compound  symmetry  functional  remark  free-carrier plasma energy in the c direction [eV]
ZrC (zirconium(IV) carbide)  I4/mmm  DFT-PBEsol  doubtful  3.160